First-principles data

CP₃Sc₆ (P2₁/c) by DFT (r2SCAN) -> principal component of the electric field gradient at the carbon site 0.56 ×10²¹ V/m², carbon electric field gradient (EFG) asymmetry parameter 0.91
BaGe₂In (Pnma) by DFT (r2SCAN) -> spectral reflectance R(λ) at 450 nm 52 %, spectral reflectance R(λ) at 550 nm 56 %, spectral reflectance R(λ) at 633 nm 53 %, spectral reflectance R(λ) at 650 nm 52 %